First-principles data

formula & symmetry & method & MAE/V [MJ/m³] & magnetic anisotropy ΔE [meV per magnetic atom] & μ₀H_K [T] & hardness parameter κ & theoretical maximum energy product [kJ/m³] & spin magnetization [T] \\
\hline
ScCoNi2C & P4/mmm, No. 123 & r2SCAN + SOC & 0.38 & 0.13 & 2.6 & 1.87 & 27 & 0.37 \\